Computed values

amorphous InGaZnO<sub>4</sub> generated with a cooling rate of 270 K/ps, O atom (bonded to 1 In, 1 Ga and 2 Zn; 3.70 Å from the defect) at an O vacancy holding two H (charge +2; as one H on metal and a hydroxyl; the missing O was bonded to 2 In and 2 Ga; nearest metals Ga at 1.8 Å, In at 2.0 Å, Ga at 2.4 Å, In at 2.6 Å and In at 3.7 Å) / LAK on r²SCAN geometries (remark: such values missed their lab check; a learned potential made the glass) / quadrupole coupling C_Q of ¹⁷O 2.66 MHz
O<sub>2</sub> adsorbed on silanol-terminated α-quartz SiO<sub>2</sub>(0001), 9.7 geminal Si–OH nm⁻², adsorbed as the whole molecule, 0.70 per square nanometre / r²SCAN+rVV10 / deformation energy of the surface 0.00 eV / deformation energy of the adsorbate 0.00 eV / interaction energy of the deformed adsorbate and surface -0.16 eV / nonlocal dispersion term of the adsorption energy -0.09 eV / zero-point energy change on adsorption 0.01 eV / highest harmonic wavenumber of the adsorbate 1624 cm-1
m-hafnium(IV) oxide, phosphorus at the oxygen position (P<sub>O</sub>), charge +2, spin 1/2, on the O site with 3 Hf at a mean 2.08 Å, about C1 symmetry, nucleus: O with 4 Hf at 2.12 to 2.28 Å, 2.77 Å from the atom with the most spin / HSE06 (remark: this charge is never the stable one) / net p spin on the atom (in its PAW sphere) 0.026 electrons
the reaction CH3C(CH)CHC(CH2)CH3* → CH3C(CH)CHC(CH)CH3* + H* on Ru(10-15) / harmonic transition-state theory on r²SCAN+rVV10//rev-vdW-DF2 (remark: the same calculation in rev-vdW-DF2 missed its lab check on barriers) / log10 of the forward rate constant in s⁻¹ (200 °C) 9.2 / log10 of the forward rate constant in s⁻¹ (300 °C) 9.8 / log10 of the forward rate constant in s⁻¹ (400 °C) 10.3 / log10 of the backward rate constant in s⁻¹ (300 °C, per site at unit coverages) 6.1
N3≡Si• dangling bond near the Si<sub>3</sub>N<sub>4</sub>/Al<sub>0.25</sub>Ga<sub>0.75</sub>N polar-face interfaces, 1.0 Å from the N-face Al<sub>0.25</sub>Ga<sub>0.75</sub>N (000-1) interface (interface 2) into the amorphous Si<sub>3</sub>N<sub>4</sub> / r2SCAN (remark: one site in one model; one charge is only metastable; the same calculation in HSE06 missed its lab check) / transition level above valence band of Al0.25Ga0.75N (0/-1) 2.93 eV
the aqueous cleavage of the Si-N bond of SiF3-N(SiH3)2 (a cluster model of silicon nitride) by H2F3⁻, 3 further explicit waters, etchant at 1 mol/L, associative path / LC-ωPBE-D3(BJ)/SMD//B3LYP-D4 (remark: this method missed its lab check; the change with temperature is unreliable; ωB97M-V's Si-N barriers are far below those from measured etch rates) / log10 of the Eyring rate per bond in s⁻¹ (80 °C, 1 mol/L of etchant) 5.9
organosilicate glass (SiCOH) with 25% of its bridges as Si-CH<sub>2</sub>-Si (Si<sub>32</sub>C<sub>16</sub>O<sub>48</sub>H<sub>32</sub> model), reaction Si-C + NH3 → Si-NH2 + H-C of one molecule with one Si-C bond, representative scissile bond of 1.85 Å, attacked Si center bearing 2 O and 2 C, departing C bearing 2 H and 2 Si, angled 110°, 110° and 111° from that bond / r²SCAN on r²SCAN+rVV10 geometries (remark: the same calculation in r2SCAN+rVV10 missed its lab check on reaction energies; the glass is a bond-switching model) / reaction energy (from the free gas and the empty glass, negative if favourable) 0.36 eV
elementary step AlH<sub>2</sub>* + * → AlH* + H* on Mo(110) / harmonic transition-state theory on r²SCAN+rVV10//rev-vdW-DF2 (remark: the same calculation in rev-vdW-DF2 missed its lab check on barriers; no saddle, as the path falls straight to the products) / log10 of the forward rate constant in s⁻¹ (200 °C) 13.0 / log10 of the forward rate constant in s⁻¹ (300 °C) 13.1 / log10 of the forward rate constant in s⁻¹ (400 °C) 13.1 / log10 of the backward rate constant in s⁻¹ (300 °C, per site at unit coverages) 11.3
diamond cubic Si (Fd-3m), Ga on Si's site next to interstitial Fe, charge +1, spin 2, about Cs symmetry, nucleus: Fe with 1 Ga at 2.43 Å and 9 Si at 2.46 to 2.89 Å, part of the defect and with the most spin / DD-PBE0 on HSE06 geometries / net spin on the atom (in its Voronoi cell) 2.786 electrons
amorphous In-Ga-Zn oxide (In:Ga:Zn = 2:1:2), O atom (bonded to 2 In, 1 Ga and 1 Zn; 3.84 Å from the defect) at an O vacancy (charge 0; the missing O was bonded to 1 In and 2 Ga; nearest metals Ga at 1.2 Å, In at 1.9 Å, Ga at 2.1 Å, Ga at 3.3 Å and Zn at 3.4 Å) / HSE06 on r²SCAN geometries (remark: such values missed their lab check; a learned potential made the glass; it may ionize in a larger cell) / quadrupole coupling C_Q of ¹⁷O 3.36 MHz
a-Si<sub>3</sub>N<sub>4</sub> with 4.3 NH<sub>2</sub>/nm² and 4.3 NH/nm², reaction N-H* + Hf(NMe2)4 → N-Hf(NMe2)3* + HNMe2 (Hf(NMe2)4 = tetrakis(dimethylamido)hafnium) at a full inhibitor layer of CF3COOH (bound by CF3COOH + NH2* → C2O2F3* + NH3; 3.4 per nm²), less one molecule per cell,, 1.16 nm² supercell / r²SCAN+rVV10 (remark: one patch of a glass that a learned potential made; the slab has a lower form) / Bader charge of the reacting Hf atom at the transition state 2.40 e
hydrolytic Si–N scission mediated by aqueous H<sub>3</sub>PO<sub>4</sub> in a Si(NH<sub>2</sub>)(OH)<sub>2</sub>-N(SiH<sub>3</sub>)<sub>2</sub> cluster representing silicon nitride, 3 extra explicit H2O, [etchant] = 1 M, associative pathway / ωB97M-V/C-PCM//B3LYP-D4 (remark: this method missed its lab check) / Gibbs energy of the reactant complex relative to the separated reactants (25 °C) -4.8 kJ/mol / Gibbs energy of the first transition state relative to the separated reactants (Si-O forms, 25 °C) 26.5 kJ/mol / Gibbs energy of the first intermediate relative to the separated reactants (adduct, 25 °C) 13.6 kJ/mol / Gibbs energy of the second intermediate relative to the separated reactants (adduct, 25 °C) 6.0 kJ/mol / Gibbs energy of the third transition state relative to the separated reactants (H transfer, 25 °C) 10.0 kJ/mol / Gibbs energy of the third intermediate relative to the separated reactants (adduct, 25 °C) -3.1 kJ/mol
gallium substituting for hafnium near the interface of amorphous HfO<sub>2</sub> on amorphous InGaZn<sub>4</sub>O<sub>7</sub>, d = 3.8 Å from interface 1 into a-HfO<sub>2</sub>, local coordination 7 × O / r2SCAN (remark: one site in one model; shallow levels aren't counted; includes a wider rearrangement of the stack; its depth differs with its charge) / stable charge with the Fermi level at the VBM of amorphous InGaZn4O7 1 e / stable charge with the Fermi level at the CBM of amorphous InGaZn4O7 -1 e
dissociation step *CHCHCCH → *CHCHC + *CH on the (211) facet of Rh / rev-vdW-DF2 (remark: this method missed its lab check) / activation barrier from the adsorbed reactant 0.63 eV